DFT results

formula	case	method	remark	diffusion energy barrier [eV]
added oxygen atom in amorphous Ti35Si22N43	averaged over structural models, ZPE neglected	RPBE on rescaled r²SCAN geometries	not checked against measurements; a site's energy may be too low, if the glass itself settled; a most stable site has a host atom moved to another place, and a lower one may have been missed; for H in metallic glasses such barriers are mostly above the measured ones; a learned potential made the glass	2.01
added fluorine atom in amorphous Mo2C	in one cell, at the highest saddle of the easiest endless path, with nearby atoms Mo 2.04, Mo 2.12, Mo 2.28, C 2.30, Mo 2.50, Mo 2.58 Å away, without zero-point energy	RPBE on rescaled r²SCAN geometries	not checked against measurements; a site's energy may be too low, if the glass itself settled; a most stable site has a host atom moved to another place, and a lower one may have been missed; for H in metallic glasses such barriers are mostly above the measured ones; a learned potential made the glass	2.29
added oxygen atom in amorphous Ta50C25N25	without zero-point correction, top of the lowest-barrier long-range migration path in one cell, tantalum neighbors at 1.94, 2.16 and 2.17 Å	PBEsol on rescaled r²SCAN geometries	not checked against measurements; a most stable site has a host atom moved to another place, and a lower one may have been missed; for H in metallic glasses such barriers are mostly above the measured ones; a learned potential made the glass	2.56
added nitrogen atom in amorphous Ti37Al27C36	in one cell, at the highest saddle of the easiest endless path, with nearby atoms Al 1.84, Ti 2.01, Al 2.08, Ti 2.47 Å away, without zero-point energy	r2SCAN meta-GGA	not checked against measurements; the glass itself settled at a site, which makes this unsure; for H in metallic glasses such barriers are mostly above the measured ones; a learned potential made the glass	1.99